Computed values

H in the asymmetric 52.2° Σ75 (3 -4 0)/(2 -11 10) boundary of a bcc W bicrystal, lowest-energy decoration found, 2.66 solute atoms per nm² by RPBE (remark: not checked against measurements) => segregation energy per solute, mean, from its most favourable site in bulk W (negative if bound) -1.08 eV